Calculated properties

When Al/Ta co-doped tetragonal Hf<sub>0.5</sub>Zr<sub>0.5</sub>O<sub>2</sub> (P42/nmc) with 3.12% Al and 3.12% Ta on the cation sites (stress-free, Hf<sub>15</sub>Zr<sub>15</sub>AlTaO<sub>64</sub> SQS supercell, one configuration) is calculated with r2SCAN+rVV10, the Bader charge of Al (average) is 2.58 e, the Bader charge of Hf (average) is 2.74 e, the Bader charge of Zr (average) is 2.70 e, the Bader charge of Ta (average) is 3.04 e and the Bader charge of O (average) is -1.36 e.